[optB88-vdW on rev-vdW-DF2 geometries] clean rhodium (111) surface, ordered monolayer of the thiol C10H5F17S (R-SH → RS* + ½ H2, R = 1H,1H,2H,2H-perfluorodecyl), 2.3 molecules per nm², 1 per cell (remark: not checked against measurements): average reaction energy per adsorbate (uncoated surface and gas as reference, negative = favourable) = -2.96 eV
[RPBE on rescaled r²SCAN geometries] hexagonal ruthenium (Ru) [P63/mmc], Ti on one Ru site paired with F displaced from the center of a second, vacant Ru site, 96-site supercell, 3.11 Å apart, on lattice sites 2.65 Å apart, sharing no host neighbours, F beside 3 Ru (remark: the same calculation in r2SCAN missed its lab check on indium's pairs in Cu and Ag; may include binding to the vacancy beside F; the interaction reaches far, so further shells and periodic images may matter): Eb (positive if bound) = 0.082 eV
[HSE06 + one-dimensional multiphonon theory] alpha-calcium fluoride, La on the Ca site, net spin 1 μB at charge 0 and 0 μB at charge -1, in a metastable form at charge -1 (remark: such values missed their lab check badly, and real capture can be far faster): direct multiphonon electron capture cross-section at room temperature, charge state 0 = 4e-19 cm², direct multiphonon electron capture cross-section at 150 K, charge state 0 = 3.7e-22 cm², direct multiphonon electron capture cross-section at 450 K, charge state 0 = 8.5e-18 cm², electron capture coefficient Cn at room temperature by direct multiphonon capture, initial charge state 0 = 6.4e-12 cm³/s, Ea of the electron capture cross section around 300 K, defect initially in charge state 0 = 0.23 eV
[HSE06] rutile tin dioxide [P42/mnm], Nb-Zn pair (Nb_Sn–Zn_Sn), charge +1, spin 1, about C1 symmetry, nucleus: Sn with 6 O at 2.01 to 2.17 Å, 2.17 Å from the atom with the most spin, mean of 2 alike (remark: the isotropic part lacks core polarization): ¹¹⁹Sn isotropic hyperfine parameter = 69.1 MHz, axial component b of the tin-119 hyperfine tensor (A∥ = A_iso + 2b) = 2.93 MHz
[ωB97X-D3(BJ)] encounter complex in the gas-phase protolytic reaction of HfCl3F with HF yielding HfCl2F2 and HCl, singlet: distance between the H and Cl atoms that become bonded in the reaction = 2.30 angstrom, MBO(H–Cl) for the bond formed during the reaction = 0.07
[PBEsol] (101) surface of α-cristobalite SiO2 with 4.9 Q³ silanols/nm², band of the antisymmetric Si-O stretch of O bonded to two Si (one mode per cell) at the reacting site after the step Si-O-H* + HfCl4 → Si-O-HfCl3* + HCl (earlier: SiCl4 binds at O-H and loses Cl as HCl, then H2O replaces the grafted group's Cl with OH, releasing HCl (three times)), 1.6 nm² cell (remark: not checked against measurements; the product may have lower forms): integrated IR absorption intensity per cell, polarised along the surface normal = 250 km/mol
[BEEF-vdW on rev-vdW-DF2 geometries] bare Co(0001), ordered monolayer of the alcohol C12H26O (R-OH → RO* + ½ H2, R = dodecyl), 3.81 molecules per nm², 1 per cell (remark: not checked against measurements): average reaction energy per adsorbate (uncoated surface and gas as reference, negative = favourable) = -1.29 eV, substrate work function before coating = 5.14 eV
[HSE06 on r²SCAN geometries] amorphous In-Zn oxide (In:Zn = 2:1), O atom (bonded to 3 In and 1 Zn at 1.91 to 2.46 Å), defect-free, quenched sample 6 (remark: such values missed their lab check; a learned potential made the glass): ¹⁷O QCC (C_Q) = 3.56 MHz
[harmonic transition-state theory on RPBE//rev-vdW-DF2] the reaction HCO* → CH* + O* on Hf/N-terminated HfN(100): log10 k_fwd (s⁻¹) at 200 °C = -2.1, log10 k_fwd (s⁻¹) at 300 °C = 0.5, log10 k_fwd (s⁻¹) at 400 °C = 2.3, log10 of the backward rate constant in site⁻¹ s⁻¹ at 300 °C and unit coverages = -0.4
[CCSD(T)//ωB97X-D3(BJ)] gas-phase reaction of Ga(CH3)3 with CH3C(O)OH to form Ga(CH3C(O)O)(CH3)2 by proton transfer and CH4 elimination: H(products) − H(reactants) at 298 K = -162.4 kJ/mol
[r2SCAN] a-InGaZnO (In:Ga:Zn = 10:1:1), O atom (bonded to 2 In and 1 Ga; to 3 In and 1 Ga without the defect; 3.10 Å from the defect) at interstitial H (charge -1; as H on metal; nearest metals In at 1.8 Å, In at 2.8 Å, Zn at 2.9 Å, Ga at 3.2 Å and In at 3.2 Å) (remark: such values missed their lab check; a learned potential made the glass; usually not the lowest form at this charge; includes a lasting rearrangement of the glass): ¹⁷O QCC (C_Q) = 3.85 MHz, asymmetry parameter of the nuclear quadrupole interaction = 0.56
[a collision-limit estimate on PBE0-D3(BJ)] gas-phase reaction Rh(Me-amd)3 → Rh(Me-amd)2 + Me-amd, Me-amd: N,N'-dimethylacetamidinato (remark: not checked against measurements): upper bound on log10(k∞/s⁻¹) at 300 °C = -0.5, upper bound on log10(k∞/s⁻¹) at 400 °C = 2.6
[rev-vdW-DF2] Mo(110), with half a layer of O in threefold hollows (2×1), band of the symmetric C-H stretch of CH3 bonded to Si (3 modes per cell) at the reacting site after the step SiMe3(NMe2) → SiMe3* + NMe2*, 1.1 nm² cell (remark: such values missed their lab check in r2SCAN+rVV10; the product may have lower forms): intensity-weighted harmonic frequency ΣI_iω_i/ΣI_i = 2930 cm^-1
[PBEsol] rhombohedral indium gallium zinc oxide (ZnInGaO4) [R3m], interstitial B, ordered model, charge +3: minimum boron–oxygen separation r_min = 1.38 angstrom, radial force constant of the shortest B–O pair = 25.0 eV/Å², distance from B to each of its 2nd to 3rd closest O neighbors = 1.41 angstrom, bond-stretching force constant between boron and each of its 2nd to 3rd closest oxygen atoms = 19.1 eV/Å², d(B–Zn) for the 2 closest Zn atoms = 2.41 angstrom, k_stretch(B–Zn) for the 2 nearest Zn atoms = 4.7 eV/Å²
[r²SCAN+rVV10] (0001) surface of β-Si3N4 bearing 6.0 NH2 and 6.0 NH per square nanometer, loss peak (mostly the N-H stretch of hydrogen-bonded NH2 bonded to Hf and Si; the lower in wavenumber of 2 such) in the infrared difference spectrum (after less before, reacting groups only, field normal to the surface, 20 cm-1 line width) of the step N-HfCl2(NH2)* + NH3 → N-HfCl(NH2)2* + HCl (earlier: HfCl4 binds at N-H and loses Cl as HCl, then NH3 replaces the grafted group's Cl with NH2, releasing HCl), 1.5 nm² cell (remark: not checked against measurements; the product may have lower forms): IR intensity loss per cell (equivalent single line of the same peak height) = 11 km/mol
[r2SCAN] amorphous ternary oxide containing indium and gallium in a mole ratio of 2 to 1, O atom (bonded to 3 In and 1 Ga; 3.35 Å from the defect) at interstitial H (charge -1; as a hydroxyl; nearest metals In at 2.1 Å, In at 2.4 Å, In at 2.4 Å, In at 2.7 Å and In at 2.8 Å) (remark: such values missed their lab check; a learned potential made the glass; the structure isn't a minimum in HSE06; it may ionize in a larger cell; metals trap two of the electrons, and in HSE06 such forms are almost never as stable as charge +1): ¹⁷O QCC (C_Q) = -1.84 MHz, asymmetry parameter of the nuclear quadrupole interaction = 0.81